Calculated properties

## PtCd<sub>3</sub> (P4/mmm), cell parameters taken from PtAu<sub>3</sub>
WC results
electronic density of states near the Fermi level (within about 0.2 eV): 0.315 states/eV per atom

## Ir4CuAl3 (P4/mmm)
r2SCAN results
electronic density of states near the Fermi level (within about 0.2 eV): 0.303 states/eV per atom

## WCu<sub>3</sub>Al<sub>4</sub> (Cmmm)
vdW-DF3-opt1 results
electronic density of states near the Fermi level (within about 0.2 eV): 0.326 states/eV per atom

## IrAuIn<sub>2</sub> (Fm-3m)
r2SCAN results
electronic density of states near the Fermi level (within about 0.2 eV): 0.391 states/eV per atom
mean magnitude of the group velocity on the Fermi surface: 9.062 10⁵ m/s
direction-averaged Drude plasma frequency: 6.897 eV
mean ρ<sub>0</sub> × λ over crystal directions: 9.604 10⁻¹⁶ Ω m²

## SnPbGe<sub>4</sub> (Imm2), under +4.5% shear between [010] and [100]
r2SCAN results
electronic density of states near the Fermi level (within about 0.2 eV): 0.130 states/eV per atom
strain energy: 3.936 meV atom⁻¹
shearing stress: 1.009 GPa

## InCu (P63/mmc)
WC results
electronic density of states near the Fermi level (within about 0.2 eV): 0.443 states/eV per atom
mean magnitude of the group velocity on the Fermi surface: 10.26 10⁵ m/s

## AuCu4Sn (F-43m)
HSE06 results
electronic density of states near the Fermi level (within about 0.2 eV): 0.306 states/eV per atom

## GeSnS<sub>3</sub>Te (P3m1)
LDA results
electronic density of states near the Fermi level (within about 0.2 eV): 0.312 states/eV per atom

## HfZr<sub>2</sub>Au (P4/mmm)
HSE06 results
electronic density of states near the Fermi level (within about 0.2 eV): 0.558 states/eV per atom
mean magnitude of the group velocity on the Fermi surface: 2.898 10⁵ m/s

## Ti<sub>2</sub>N (dititanium nitride) (Pmmn)
LDA results
electronic density of states near the Fermi level (within about 0.2 eV): 0.766 states/eV per atom

## FeCo<sub>2</sub>AlC (P4/mmm), under biaxial strain of +2% in the (100) plane, other dimensions fixed
r2SCAN results
electronic density of states near the Fermi level (within about 0.2 eV): 0.480 states/eV per atom
spin polarization P close to the Fermi level: -28.79 %
highest spin magnetic moment among all atomic sites: 2.264 Bohr magnetons
strain energy: 12.63 meV atom⁻¹
mean in-plane stress (negative in compression): 8.959 GPa

## Y<sub>2</sub>CrN (R-3m), +1.5% biaxial strain parallel to (0001)
r2SCAN results
electronic density of states near the Fermi level (within about 0.2 eV): 0.491 states/eV per atom
mean magnitude of the group velocity on the Fermi surface: 3.299 10⁵ m/s
spin polarization P close to the Fermi level: 12.32 %
highest spin magnetic moment among all atomic sites: 4.162 Bohr magnetons
strain energy: 5.241 meV atom⁻¹
mean in-plane stress (negative in compression): 2.637 GPa